r²SCAN+rVV10 run on Ge(100)-(2×1) surface with every surface dimer terminated by one H per atom, etch step (*Ge)2GeF2 + F(g) → (*Ge)GeF3 + *Ge• (F• breaking the Ge-Ge back bond; once the site has reacted with 1 HF), 1.28 nm² supercell (remark: its electronic state is in doubt; the saddle covers only part of the step; the saddle may be that of another motion) finished: ZPE correction to Ea, referenced to the start of the path = -0.01 eV, ΔZPE of the transition state relative to the separated reactants = 0.03 eV
r²SCAN+rVV10 run on α-cristobalite SiO2(101) with 4.9 Q3 silanols (single Si-OH) per nm², reaction O-Ta(NMe2)4* + OH → O-Ta(NMe2)3(OH)* + NMe2 (ligand's substitution by a radical; following O-H* + Ta(NMe2)5 → O-Ta(NMe2)4* + HNMe2; the grafted Ta is bonded to one O of the surface), 1.63 nm² supercell (remark: an electron probably moves on adsorption; the saddle may be that of another motion; the surface has already gained unpaired spins) finished: zero-point vibrational contribution to the activation energy out of the adsorbed precursor state = -0.07 eV
r²SCAN+rVV10 run on 4H-SiC(11-20) slab with the remaining surface sites capped by H atoms, reaction F* + H* → HF(g) (recombinative desorption) at two bonded surface atoms (Si-F and C-H), cell area 1.07 nm² finished: ZPE correction to Ea = -0.08 eV, zero-point vibrational energy correction to the reaction energy with the products separated = -0.14 eV
r²SCAN+rVV10 run on AlN(10-10) passivated with a single NH2 on every outermost Al and a single H on every outermost N, etch step *Al + *NH + HF(g) + NH3(g) → *Al-F + *NH-H + NH3(g) (HF splitting its H-F bond over Al and NH, with NH3 as the proton's relay), cell area 0.93 nm² (remark: other bonds change too; the saddle covers only a later part of the step) finished: zero-point correction to the activation barrier (from an intermediate) = 0.00 eV, ΔZPE (separated reactants → TS) = 0.13 eV
r²SCAN+rVV10 run on (100) silicon with a 2×1 dimer reconstruction and every dimer atom singly I-terminated, etch step (*Si)2(*SiI)SiI + H2O(g) → (*Si)2SiI(OH) + *SiHI (H2O breaking the Si-Si dimer bond), cell area 1.18 nm² (remark: includes the strain of a crowded layer) finished: barrier ZPE correction (referenced to the adsorbed initial state) = -0.10 eV, ΔZPE (separated reactants → TS) = -0.06 eV, zero-point vibrational energy (ZPVE) correction to the pre-reaction adsorption energy = 0.04 eV, change in zero-point energy from the separated reactants to the product = 0.01 eV
r²SCAN+rVV10 run on hydroxylated anatase TiO2(001), with 4.7 terminal OH per nm², reaction O-H* + O-Ti(OMe)3* → (O)2Ti(OMe)2* + MeOH (later ligand exchange; following O-H* + Ti(OMe)4 → O-Ti(OMe)3* + MeOH; the grafted Ti is bonded to one O and one OH of the surface), 1.28 nm² cell finished: ΔE_ZPE of activation = -0.05 eV
r²SCAN+rVV10 run on amorphous Si3N4 with 4.3 NH2 and 4.3 NH per nm², etch step (*N)3Si(OH) + H2O(g) → (*N)2Si(OH)2 + *NH (H2O breaking the Si-N back bond), at the Si that starts bonded to O at 1.65, N at 1.74, N at 1.75 and N at 1.77 Å, whose 1.77 Å bond breaks, 1.16 nm² cell (remark: one patch of a glass that a learned potential made; one site of one small amorphous model; the surface is metastable, as it has a lower form) finished: barrier ZPE correction (referenced to the adsorbed initial state) = -0.07 eV, ΔZPE (separated reactants → TS) = 0.03 eV, zero-point vibrational energy (ZPVE) correction to the pre-reaction adsorption energy = 0.1 eV
r²SCAN+rVV10 run on bare wurtzite ZnO(10-10), reaction ZrCl4 → ZrCl3* + Cl* (dissociative adsorption), 1.34 nm² cell finished: ZPVE correction to ΔE‡ referenced to the adsorbed reactants = -0.02 eV, ΔZPE (separated reactants → transition state) = 0.01 eV, ΔZPE of adsorption prior to reaction = 0.03 eV, zero-point energy correction to ΔE_rxn (separated reactants → product) = 0.01 eV
r²SCAN+rVV10 run on RuAl(110) surface carrying 1.0 F atoms per nm² on its terrace, etch step *Ru + *F → RuF(g) (the Ru is an adatom, and takes F from the terrace), 1.00 nm² supercell (remark: r2SCAN+rVV10's magnetism here may be an artefact) finished: ZPE correction to Ea = -0.01 eV
r²SCAN+rVV10 run on MgO (100) surface, no adsorbates, ligand transfer O* + SOBr2 → O-SOBr* + Br*, which hands Br to a top Mg atom (originally bonded to 5 O), 1.41 nm² supercell finished: ZPE correction to Ea (from the adsorbed state) = 0.00 eV, ΔZPE of the transition state relative to the separated reactants = -0.01 eV, ΔZPE_ads (before reaction) = 0.04 eV
r²SCAN+rVV10 run on GaAs(110) with Ga–OH and As–H termination, one ligand per top-layer atom, etch step *Ga + *OH + HCl(g) + H2O(g) → *Ga-Cl + H2O(g) + H2O(g) (HCl turning OH into H2O, with H2O as the proton's relay), 1.35 nm² supercell (remark: the saddle covers only a later part of the step; the saddle may be that of another motion; the surface is metastable, as it has a lower form) finished: ZPE correction to Ea, referenced to the start of the path = 0.01 eV, ΔZPE of the transition state relative to the separated reactants = 0.22 eV
r²SCAN+rVV10 run on monolayer MoS2, with one top S in 16 missing, reaction ZnEt2 → ZnEt* + Et* (dissociative adsorption), 1.40 nm² supercell finished: zero-point vibrational contribution to the activation energy out of the adsorbed precursor state = -0.04 eV, ZPE(TS) − ZPE(separated reactants) = -0.04 eV, zero-point vibrational energy (ZPVE) correction to the adsorption energy of the reactant before it reacts = 0.00 eV
r²SCAN+rVV10 run on bare RuO2(110) facet, reaction H2O → OH* + H* (dissociative adsorption), 1.18 nm² supercell (remark: r2SCAN+rVV10's magnetism here may be an artefact) finished: zero-point vibrational contribution to the activation energy out of the adsorbed precursor state = -0.12 eV, ZPE(TS) − ZPE(separated reactants) = 0.01 eV, zero-point vibrational energy (ZPVE) correction to the adsorption energy of the reactant before it reacts = 0.13 eV, zero-point vibrational energy (ZPVE) correction to the reaction energy of the product relative to the separated reactants = 0.10 eV
r²SCAN+rVV10 run on β-phase ZrF4(-111), ligand transfer F* + AlCl(CH3)2 → CH3* + AlFCl(CH3), which hands CH3 to a top Zr atom (originally bonded to 6 F), 1.80 nm² supercell finished: ZPE correction to Ea (from the adsorbed state) = 0.01 eV, ΔZPE of the transition state relative to the separated reactants = 0.06 eV, ΔZPE_ads (before reaction) = 0.06 eV, change in zero-point energy from the separated reactants to the separated products = -0.02 eV
r²SCAN+rVV10 run on bare (110)-oriented In0.5Ga0.5As substrate, etch step HF(g) → F (on 1 Ga) + H (on 1 As) (HF splitting its H-F bond, starting over Ga and As), cell area 1.46 nm² (remark: the alloy is an ordered stand-in) finished: barrier ZPE correction (referenced to the adsorbed initial state) = -0.13 eV, ΔZPE (separated reactants → TS) = -0.08 eV, zero-point vibrational energy (ZPVE) correction to the pre-reaction adsorption energy = 0.05 eV, change in zero-point energy from the separated reactants to the product = 0.00 eV
r²SCAN+rVV10 run on clean InP(111)A-2×2, reaction GaCl3(g) → GaCl2* + Cl* (dissociative adsorption; GaCl2 goes to the P atom and Cl to the In atom) at two bonded surface atoms (bare In and bare P), 1.80 nm² cell finished: zero-point vibrational contribution to the activation energy out of the adsorbed precursor state = -0.01 eV, ZPE(TS) − ZPE(separated reactants) = 0.01 eV, zero-point vibrational energy (ZPVE) correction to the adsorption energy of the reactant before it reacts = 0.03 eV
r²SCAN+rVV10 run on (0001) surface of α-Al2O3, hydroxylated with 15.3 bridging OH per nm², reaction O-H* + InCp → O-In* + CpH (first ligand exchange), cell area 1.37 nm² finished: ZPVE correction to ΔE‡ referenced to the adsorbed reactants = -0.15 eV, ΔZPE (separated reactants → transition state) = -0.14 eV, ΔZPE of adsorption prior to reaction = 0.01 eV, zero-point vibrational energy (ZPVE) correction to the energy of reaction, from separated reactants to separated products = -0.03 eV
r²SCAN+rVV10 run on W(110) whose terrace holds 0.9 Cl atoms per nm², etch step *WO + *Cl → WOCl(g) (the W is an adatom, and takes Cl from the terrace), 1.13 nm² supercell (remark: the saddle may be that of another motion) finished: ZPE correction to Ea = -0.01 eV
r²SCAN+rVV10 run on hydroxylated rutile SnO2(110) with 4.7 terminal OH and 4.7 bridging OH per nm², reaction O-H* + SnCl2 → O-SnCl* + HCl (first ligand exchange), 1.29 nm² supercell (remark: other bonds change too; sensitive to the slab's thickness) finished: zero-point vibrational contribution to the activation energy out of the adsorbed precursor state = -0.11 eV, zero-point vibrational energy (ZPVE) correction to the adsorption energy of the reactant before it reacts = 0.02 eV
r²SCAN+rVV10 run on bare Ag(111), etch step CHF3(g) → CHF2 (on 1 Ag) + F (on 3 Ag) (CHF3 breaking its C-F bond), 1.15 nm² cell finished: ZPE correction to Ea (from the adsorbed state) = -0.13 eV, ΔZPE of the transition state relative to the separated reactants = -0.13 eV, ΔZPE_ads (before reaction) = 0.01 eV, zero-point vibrational energy correction to the reaction energy, separated reactants to product = -0.09 eV
r²SCAN+rVV10 run on H-terminated Si0.5Ge0.5(100)-(2×1) with one H per dimer atom, etch step (*Si)SiH3 → *SiH + SiH2(g) (SiH2 leaving; once the site has reacted with 2 H2), at the Si coordinated before reaction to three H (1.48, 1.48, 1.49 Å) and one Si (2.35 Å), the 1.48 Å and 2.35 Å bonds breaking, 1.22 nm² cell (remark: one random arrangement of the alloy; the saddle covers only part of the step) finished: ZPVE correction to the barrier height = -0.08 eV
r²SCAN+rVV10 run on clean Au(111), etch step CH3F(g) → CH3 (on 1 Au) + F (on 2 Au) (CH3F breaking its C-F bond), 1.16 nm² supercell (remark: a structure isn't fully relaxed) finished: ZPE correction to Ea (from the adsorbed state) = -0.10 eV, ΔZPE of the transition state relative to the separated reactants = -0.09 eV
r²SCAN+rVV10 run on H-covered GaN(000-1), reaction GaCl(g) + H* → GaHCl* (insertion in a surface bond) at a surface N atom, H on three top atoms in four, 1.05 nm² cell finished: zero-point vibrational contribution to the activation energy out of the adsorbed precursor state = -0.17 eV, ZPE(TS) − ZPE(separated reactants) = -0.15 eV, zero-point vibrational energy (ZPVE) correction to the adsorption energy of the reactant before it reacts = 0.02 eV, zero-point vibrational energy (ZPVE) correction to the reaction energy of the product relative to the separated reactants = -0.08 eV
r²SCAN+rVV10 run on clean Al(111), reaction Ta(NMe2)5 → Ta(NMe2)4* + NMe2* (dissociative adsorption), 1.10 nm² supercell (remark: the saddle may be that of another motion) finished: zero-point vibrational contribution to the activation energy out of the adsorbed precursor state = -0.03 eV, ZPE(TS) − ZPE(separated reactants) = -0.03 eV
r²SCAN+rVV10 run on otherwise bare AlSb(110), reaction C2H5* + H* → C2H6(g) (recombinative desorption) at two top atoms that face each other across a trough (Al-C2H5 and Sb-H), 1.61 nm² supercell finished: ΔE_ZPE of activation = -0.06 eV, ZPE(separated products) − ZPE(initial state) = 0.10 eV
r²SCAN+rVV10 run on clean (110) surface of GaSb, reaction Te(C2H5)2(g) → TeC2H5* + C2H5* (dissociative adsorption; TeC2H5 goes to the Sb atom and C2H5 to the Ga atom) at two bonded surface atoms (bare Ga and bare Sb), 1.58 nm² supercell finished: zero-point vibrational contribution to the activation energy out of the adsorbed precursor state = -0.08 eV, ZPE(TS) − ZPE(separated reactants) = -0.07 eV, zero-point vibrational energy (ZPVE) correction to the adsorption energy of the reactant before it reacts = 0.01 eV, zero-point vibrational energy (ZPVE) correction to the reaction energy of the product relative to the separated reactants = -0.01 eV
r²SCAN+rVV10 run on (110) surface of zinc-blende ZnS with a H2S coverage of one per top Zn, one third of it dissociated into SH and H, etch step *Zn + *SH + HCl(g) → *Zn-Cl + H2S(g) (HCl turning SH into H2S), 1.22 nm² supercell (remark: the reference surface relaxed to a lower form) finished: ZPE correction to Ea (from the adsorbed state) = 0.01 eV, ΔZPE of the transition state relative to the separated reactants = 0.05 eV, ΔZPE_ads (before reaction) = 0.04 eV, change in zero-point energy from the separated reactants to the separated products = 0.00 eV
r²SCAN+rVV10 run on fluorinated bixbyite Y2O3(111) with 3.1 F/nm², ligand transfer F* + SiHCl(CH3)2 → Cl* + SiHF(CH3)2, which hands Cl to a top Y atom (originally bonded to 3 O and 3 F), 1.94 nm² supercell (remark: the reagent may bind far more strongly at the surface's O) finished: ZPE correction to Ea (from the adsorbed state) = 0.00 eV, ΔZPE_ads (before reaction) = 0.02 eV
r²SCAN+rVV10 run on MgF2(110), ligand transfer F* + SiCl(CH3)3 → Cl* + SiF(CH3)3, which hands Cl to a top Mg atom (originally bonded to 5 F), 1.58 nm² supercell finished: ZPE correction to Ea (from the adsorbed state) = -0.02 eV, ΔZPE of the transition state relative to the separated reactants = -0.02 eV, ΔZPE_ads (before reaction) = 0 eV
r²SCAN+rVV10 run on amorphous InGaZnO4 with a surface OH density of 6.9 nm⁻², reaction O-H* + SiH2Cl2 → O-SiH2Cl* + HCl (first ligand exchange), cell area 1.16 nm² (remark: one patch of a glass that a learned potential made) finished: ZPVE correction to ΔE‡ referenced to the adsorbed reactants = -0.02 eV, ΔZPE (separated reactants → transition state) = 0.04 eV, ΔZPE of adsorption prior to reaction = 0.05 eV, zero-point vibrational energy (ZPVE) correction to the energy of reaction, from separated reactants to separated products = -0.09 eV
r²SCAN+rVV10 run on fluorinated bixbyite In2O3(111) with 3.4 F/nm², ligand transfer F* + GaCl3 → Cl* + GaFCl2, which hands Cl to a top In atom (originally bonded to 3 O and 3 F), 1.78 nm² supercell (remark: the reagent may bind far more strongly at the surface's O) finished: ZPE correction to Ea (from the adsorbed state) = 0.00 eV, ΔZPE_ads (before reaction) = 0.05 eV
r²SCAN+rVV10 run on HfF4(100), ligand transfer F* + TiCl4 → Cl* + TiFCl3, which hands Cl to a top Hf atom (originally bonded to 6 F; already with 2 Cl in place of as many F), 1.52 nm² supercell (remark: other bonds change too; the saddle may be that of another motion) finished: ZPE correction to Ea (from the adsorbed state) = 0.00 eV, ΔZPE of the transition state relative to the separated reactants = 0.04 eV